Simulation summary

crystal, case, functional, remark, Fermi level above the amorphous Y2O3 VBM at which charge states +1 and 0 have equal formation energy [eV]
an O vacancy near the interface of amorphous Y2O3 on amorphous SiO2, "3.7 Å into the amorphous Y2O3 from interface 1, at a site bonded to 3 Y", TASK, one site in one model; the same calculation in HSE06 missed its lab check, 3.88